Task: estimate the r2SCAN on r2SCAN+rVV10 geometries result for a surface Ru atom (bonded to 9 Ru, and to N of the adsorbate; 0.1 Å above the adsorbate-free surface's top heavy atom; one of 3 alike) beside reacted W(NtBu)2(NMe2)2 (split into C10H24N3W (on Ru) and C2H6N (on Ru)) on bare Ru(0001) slab (coverage 0.63 per nm²) (remark: other products may be lower).
Answer: ground-state Bader charge of Ru 0.11 e, atoms-in-molecules (AIM) charge on Ru with the core vacancy present and its charge counted -0.19 e and peak-to-peak variation of the initial-state ruthenium 3d5/2 shift among like atoms 0.07 eV